Calculated properties

diamond cubic Si (space group Fd-3m), vacancy of Si next to a vacancy of Si, net spin 1 μB at charge +1 and 0 μB at charge 0; r2SCAN (remark: may be a broken-symmetry spin state; this method missed its lab check); (1+/0) defect level above the top of the valence band 0.04 eV; (1+/0) defect level below the bottom of the conduction band 0.73 eV
interstitial Be in amorphous Si3N4, mean over cells' lowest sites; HSE06 on r2SCAN geometries (remark: not checked against measurements; a learned potential made the glass; the guest binds to a flaw of the glass in some cells); (2+/0) defect level above the top of the valence band 2.16 eV
4H-carborundum, V(Si)-V(Si) pair, on the quasi-cubic site of Si and the quasi-cubic site of Si, net spin 3 μB at charge -1 and 4 μB at charge -2; HSE06 (remark: the same atoms are lower as another defect; the spin is unsure; the pair isn't bound at some charges); (1−/2−) defect level above the top of the valence band 1.77 eV; (1−/2−) defect level below the bottom of the conduction band 1.37 eV
ScAl7N8 (space group Cm), Mg on Al's site, an ordered alloy, on the 2a site with 4 N neighbours at a mean 1.91 Å; DD-RSH-CAM (remark: a lower state may be missing; a charge may not be stable; the carriers may be the host's own; this method missed its lab check); (1+/0) defect level above the top of the valence band 0.08 eV; (1+/0) defect level below the bottom of the conduction band 5.93 eV
m-hafnium dioxide, Cu(i) defect, in its lowest form at each charge; r2SCAN (remark: not checked against measurements); (2+/1+) defect level above the top of the valence band 1.69 eV; pressure coefficient of ε(+2/+1) − EV -5 meV/GPa; pressure coefficient of the (+2/+1) transition level relative to the conduction band, as depth below the CBM 11 meV/GPa
beta-trisilicon tetranitride, N(Si) defect, net spin 0 μB at charge +1 and 1 μB at charge 0; DD-r2SCAN; (1+/0) defect level above the top of the valence band 1.51 eV; (1+/0) defect level below the bottom of the conduction band 5.44 eV
germanium, Zn(i) defect; r2SCAN with HSE06 band edges (remark: an unsure finite-size correction; a charge may not be stable; a lower state may be missing; spin-orbit coupling matters here, and is left out; this method missed its lab check); (2+/1+) defect level above the top of the valence band 0.01 eV; (2+/1+) defect level below the bottom of the conduction band 0.75 eV
dicopper oxide (space group Pn-3m), Ca(Cu) defect; HSE06 (remark: spin-orbit coupling matters here, and is left out; a less sure level; may be too deep; this method missed its lab check); (1+/0) defect level above the top of the valence band 1.69 eV; (1+/0) defect level below the bottom of the conduction band 0.34 eV